Formula & Symmetry & System & Theory & Remark & Result \\
\hline
CH2NH2 adsorbed on Al-terminated Ni2Al3(10-11) & - & - & rev-vdW-DF2 & - & net atoms-in-molecules (AIM) charge of the adsorbate -0.82 e; work-function difference between the surface with and without the adsorbate, one adsorbate per 1.21 nm² -0.46 eV; highest unscaled harmonic adsorbate frequency ω_max 3355 1/cm \\
reaction Ru(chd)(CO)3* + O* → Ru(CO)3* + cyclo[CH(O)CH2CH2CHCHCH]* on Ru(10-11) & - & chd: 1,3-cyclohexadiene & harmonic transition-state theory on r²SCAN+rVV10//rev-vdW-DF2 & the same calculation in rev-vdW-DF2 missed its lab check on barriers; only an estimate, as no saddle converged & base-10 logarithm of the per-site forward rate constant in s⁻¹ at 200 °C and unit coverages -11.7; base-10 logarithm of the per-site forward rate constant in s⁻¹ at 300 °C and unit coverages -7.3; base-10 logarithm of the per-site forward rate constant in s⁻¹ at 400 °C and unit coverages -4.3 \\
the aqueous cleavage of the In-N bond of InF2(H2O)-NHIn(OH)2(H2O) (a cluster model of InN) by OH⁻ & - & 3 further explicit waters, etchant at 1 mol/L, hydrolysis & LC-ωPBE-D3(BJ)/SMD//B3LYP-D4 & this method missed its lab check; the change with temperature is unreliable; the metal has fewer neighbors than in many solids, so may react far more easily than its film; the metal may hold too few waters; ωB97M-V's barriers on metals are below measured ones; forms with a further bridge, which can be much lower, were left out & decadic logarithm of the Eyring–Polanyi rate per bond in s⁻¹ at 80 °C with etchant at 1 mol dm⁻³ 3.0 \\
reaction Rh(EtCp)(cod)* → Rh(EtCp)* + cod* on Rh(111) precovered with 7.6 O per nm² & - & 1.57 nm² cell, cod: 1,5-cyclooctadiene & harmonic transition-state theory on r²SCAN+rVV10//rev-vdW-DF2 & the same calculation in rev-vdW-DF2 missed its lab check on clean surfaces' barriers; includes a transfer of charge that depends on the cell, and is probably overstated; the layer has a lower arrangement that the search missed; the search may have missed a lower arrangement of the layer; the path may rise further; only an estimate, as no saddle converged; the slab's lower magnetic state isn't used; may be too fast, as any rise to the separated fragments isn't counted & base-10 logarithm of the forward reaction rate constant in s⁻¹ at 200 °C -0.7; base-10 logarithm of the forward reaction rate constant in s⁻¹ at 300 °C 1.8; base-10 logarithm of the forward reaction rate constant in s⁻¹ at 400 °C 3.5 \\
gas-phase dissociative ionization e⁻ + InCl2(hfac) → InCl2⁺ + hfac + 2 e⁻ & - & hfac: hexafluoroacetylacetonato & B2GP-PLYP-D3(BJ)//ωB97X-D3(BJ) & not checked against measurements & 0 K thermochemical limit for the reaction 12.09 eV \\
the first intermediate in the aqueous cleavage of the Si-N bond of Si(NH2)F2-N(SiH3)2 (a cluster model of silicon nitride) by HF2⁻ with NH4⁺ & - & 3 further explicit waters, etchant at 1 mol/L, its parts already together, associative path; at this point: adduct & ωB97M-V/SMD//B3LYP-D4 & - & Wiberg bond index of the Si–N bond to the leaving group 0.71; IAO net charge q(Si) of the central atom 1.91 e; intrinsic atomic orbital (IAO) charge of the departing nitrogen -1.33 e \\
the aqueous oxidation of the Ge-Si bond of GeH2(OH)-SiH3 (a cluster model of SiGe) by ClO⁻ & - & 3 further explicit waters, etchant at 1 mol/L, an alternative to the lowest path found, multistep oxidation & r²SCAN-D4/SMD//B3LYP-D4 & this method missed its lab check; only the oxidant's O transfer was searched, and its Cl transfer may be much faster; ωB97M-V's barriers for Ge and SiGe are far above those from measured etch rates & Gibbs energy of activation at 25 °C taken as the largest increase from the reactants or any preceding minimum 35.2 kJ/mol \\
SiGe (F-43m) with Be replacing 3.12% of the Ge atoms (7.3×10²⁰ cm⁻³) & - & ordered alloy supercell, periodic charge-neutral doping, pristine r2SCAN lattice constants, SOC not included & LAK on r²SCAN geometries & not checked against measurements & scattering potential of the dopant for valence band holes (product of cell volume and r.m.s. matrix element, wave vector change 0.57 Å⁻¹, 0.34 eV from the band edge) 87 eV Å³ \\
the reaction SiF4* → SiF3* + F* on Si-terminated Mo3Si(110) precovered with 14.8 Si per nm² & - & 1.35 nm² cell & r²SCAN+rVV10//rev-vdW-DF2 & the same calculation in rev-vdW-DF2 missed its lab check on clean surfaces' barriers; the surface itself rearranges; the layer rearranges into a higher form than its reference, and a lower one may exist; an adsorbed state may be short-lived; the layer has a lower arrangement that the search missed & reverse reaction barrier with respect to separately adsorbed products 1.44 eV \\
conversion of the ring species cyclo[CH(SiH)CHCHCHCH]* to cyclo[CH(Si)CHCHCHCH]* with release of H* onto Si/Ti-terminated Ti5Si3(0001) & - & - & harmonic transition-state theory on RPBE//rev-vdW-DF2 & the program warned about an electronic state; the barrier may be too low, as DFT didn't follow the whole path; the barrier may be far too high, as the path may not begin at the reactant's lowest pose & base-10 logarithm of the forward reaction rate constant in s⁻¹ at 200 °C 7.2; base-10 logarithm of the forward reaction rate constant in s⁻¹ at 300 °C 8.3; base-10 logarithm of the forward reaction rate constant in s⁻¹ at 400 °C 9.1; log10 of the backward rate constant in site⁻¹ s⁻¹ at 300 °C and unit coverages 0.6 \\
amorphous HfO2 on amorphous SiO2 & - & added F atom (bonded to 2 Hf at 2.13 to 2.17 Å with an angle of 101°; 1.2 Å into the amorphous HfO2 from the interface) at an O vacancy with added F (charge +1; 1.2 Å into the amorphous HfO2 from the interface) in a stack & PBEsol ΔSCF on HSE06 geometries & atoms' shifts narrowly missed their lab check; one small model of the interface; includes a wider rearrangement of the stack & F 1s core-level binding energy referenced to the a-HfO2 VBM (calibrated against one experimental line) 684.02 eV \\
GaN & - & B–Cd complex (B_Ga–Cd_Ga), charge -1, C1 symmetry, local vibrational mode: the 2nd highest of 7 & r²SCAN & may lie within the host's longitudinal optical band & squared amplitude of the normalised mass-weighted eigenvector on one N atom at a distance of 1.71 Å from the defect B 0.05; vibration angle of the defect's B atom with respect to the c-axis 41 deg \\
Si & Fd-3m & cleavage along a (100) plane doped with Sb at Si sites, 1 Sb per 4 primitive in-plane unit cells (planar density 1.69 × 10¹⁴ cm⁻²), electrically neutral cell, fracture plane between layers initially 1.36 Å apart & r²SCAN+rVV10 on r²SCAN geometries & not checked against measurements & relaxed ΔW_sep per Sb atom (bulk-to-surface E_seg, negative if embrittling) -2.03 eV; relative change in relaxed cleavage energy compared with the pristine crystal -17.1 %; relaxed work of separation W_sep (both surfaces combined) 2.65 J m⁻² \\
gas-phase TS for protolytic formation of Hf(OH)4 from Hf(OH)3Cl and H2O with release of HCl & - & singlet reaction channel & ωB97X-D3(BJ) & - & breaking Hf–Cl bond length 2.99 Å; Mayer bond order (MBO) of the Hf–Cl bond being broken 0.27; breaking H–O bond length 1.44 Å; Mayer bond order (MBO) of the H–O bond being broken 0.20; Hf-O distance (forming bond) 2.05 Å; MBO(Hf···O) for the bond being formed 0.75 \\
(0001)-oriented wurtzite Ga0.67Sc0.33N between short-circuited nitrogen-terminated HfN(111) electrodes & - & idealized single-domain stack with sharp interfaces, film of 8 cation planes with minority cations ordered in zigzag chains, its in-plane lattice imposed on HfN (NaCl prototype) & PBEsol on r²SCAN+rVV10 geometries & not checked against measurements; an electrode reconstructed & out-of-plane internal field E_int in the film (positive if parallel to the polarization) -7.9 MV/cm \\
reaction WH2Cp2* → WHCp2* + H* on W(110) & - & - & r²SCAN+rVV10//rev-vdW-DF2 & the same calculation in rev-vdW-DF2 missed its lab check; an adsorbate's ring lies on the surface, and has nearly left its metal; it probably has a faster way to split & forward barrier E_a,fwd, referenced to the adsorbed reactant 0.20 eV \\